DFT results

orthorhombic Co₃Al₂Ge (space group Cmmm, orthorhombic) by GGA-PBEsol -> lowest optical phonon at the zone centre (negative if imaginary) 136.4 cm⁻¹